{"formula": "Ti4SiN2", "sg": "Cmcm", "case": "(131) surface", "xc": "r2SCAN meta-GGA", "surface formation energy [J m-2]": 2.0}
{"formula": "tetragonal Ga4N16Sb3TaZn8", "sg": "P-4, No. 81", "case": "missing nitrogen atom (VN)", "xc": "a hydrogen-like model (on r2SCAN's band mass)", "remark": "a hydrogen-like estimate", "energy distance from the anion vacancy's deepest charge transition level to the closer band edge with the DD-RSH-CAM hybrid functional [eV]": 0.02, "DD-RSH-CAM donor transition level below the conduction band minimum [eV]": 0.02}
{"formula": "rhombohedral C2MgN2Ti3", "sg": "R-3m, No. 166", "xc": "r2SCAN meta-GGA", "E_form [eV per atom]": -1.3}
{"formula": "rock salt OSr", "xc": "HSE06 hybrid DFT", "theoretical band-gap energy [eV]": 4.8, "experiment": "band gap 5.8 eV"}
{"formula": "monoclinic BiRu3Sb5", "sg": "Pc, No. 7", "case": "(010) surface", "xc": "r2SCAN meta-GGA", "adsorption energy of the undissociated H2 molecule with the r²SCAN meta-GGA [eV]": -0.65}
{"formula": "hexagonal Sc3Sn3Zr2", "sg": "P63/mcm, No. 193", "xc": "r2SCAN meta-GGA", "average volume per atom [Å³ per atom]": 23}
{"formula": "orthorhombic CoFe2P3Re2W", "sg": "Pnma, No. 62", "case": "(100) surface", "xc": "r2SCAN meta-GGA", "surface formation energy [J m-2]": 2.4}
{"formula": "In2Se", "sg": "P-3m1", "case": "(02-21) surface", "xc": "r2SCAN+rVV10", "surface formation energy [J m-2]": 0.4}